Simulation summary

Within r2SCAN+D4, W$_{2}$O$_{3}$I$_{4}$ (C2/m, no. 12) (remark: the magnetic order is undecided) is found to have a site magnetic moment (max.) of 0.07 Bohr magnetons, a μ_0M_s of 0.02 T and an abs(P(E$_{F}$)) of 66 %.
Within HSE, α-MnMoO$_{4}$ is found to have a site magnetic moment (max.) of 4.20 Bohr magnetons, a μ_0M_s of 0.00 T and an energetic preference for ferromagnetism over the lowest-lying alternative ordering of -5 meV per magnetic atom.
Within revTPSS, KNi$_{2}$Se$_{2}$ (I4/mmm, no. 139) (remark: the magnetic order is undecided) is found to have a site magnetic moment (max.) of 0.76 Bohr magnetons, a μ_0M_s of 0.22 T, an abs(P(E$_{F}$)) of 15 % and an energetic preference for ferromagnetism over the lowest-lying alternative ordering of 5 meV per magnetic atom.
Within r²SCAN, ordered Hf$_{0.5}$Zr$_{1.5}$N (P$\bar{3}$m1, no. 164) (remark: the magnetic order is undecided) is found to have a site magnetic moment (max.) of 0.06 Bohr magnetons, a μ_0M_s of 0.09 T and an abs(P(E$_{F}$)) of 20 %.